Within r²SCAN+U, MgVBO$_4$ [Cmcm] is found to have an electric field gradient V$_{zz}$ at Mg of -3.00 ×10²¹ V/m², a Mg-site field-gradient asymmetry parameter of 0.66, a size of the Mg NMR quadrupolar coupling C$_Q$ of 14.4 MHz, a highest nuclear quadrupole resonance frequency of magnesium of 4.04 MHz, an electric field gradient V$_{zz}$ at V of 7.21 ×10²¹ V/m² and a V-site field-gradient asymmetry parameter of 0.46.

SrZnGe [P$\bar{6}$m2] was studied in r2SCAN meta-GGA, where its electron occupation of the 3d subshell per zinc atom equals 10, its barycentre of the filled part of the Zn 3d band referenced to the Fermi energy equals -7.41 eV, its electron occupation of the 4s subshell per germanium atom equals 1.7, its barycentre of the filled part of the Ge 4s band referenced to the Fermi energy equals -8.29 eV, its electron occupation of the 4p subshell per germanium atom equals 4.2 and its barycentre of the filled part of the Ge 4p band referenced to the Fermi energy equals -1.96 eV.

Mg2MnTaO6 [P21/m] was studied in r²SCAN+U, where its electron effective mass m$_n$* (density of states) equals 2.6 m_e, its effective density of states for electrons at room temperature equals 1.1e+20 cm⁻³, its ΔE to next CB (same spin) equals 0.98 eV, its hole effective mass m$_h$* equals 4.5 m_e, its m*$_{DOS}$,h equals 4.4 m_e and its effective density of states at the valence band edge at room temperature equals 2.3e+20 cm⁻³.

Within r²SCAN+rVV10, Ba$_4$AsI$_2$Cl [P2/m] is found to have a L* of 40, a color coordinate a* of -16, a colour coordinate b* of -10 and a CIELAB chroma of 18.